First-principles data

MoTa₈W₃ (Immm) by EAM (force field) => shear modulus (Hill average) 86.39 GPa, Young's modulus (Hill average) 229.4 GPa, highest zone-centre vibration of the computed cell 208.2 cm⁻¹, energy of mixing from WMo3 and WTa3 in the Fm-3m structure -11.02 meV/atom, Poisson's ratio (Hill average) 0.328, longitudinal speed of sound in a polycrystal 4.466 km/s